First-principles data

| Compound | Symmetry | Functional | Result |
|---|---|---|---|
| KZr2Ir2Pt2AlAs2 | R3m | DFT (r2SCAN) | density 9.49 g cm⁻³; atomization energy per atom 5.59 eV/atom; DOS at E_F 0.294 per eV per atom |
| V12Re3Tc intermetallic | Cmmm | DFT (r2SCAN) | modulus of rigidity (G) 81 GPa; Young's modulus E 219 GPa |
| Cs8Rb2AgCu4Nb4AsTe20 | C2 | hybrid DFT (HSE06) | computed bandgap 0.76 eV |
| Th3TeO8 | Cm | hybrid DFT (HSE06) | computed lowest direct bandgap 4.63 eV |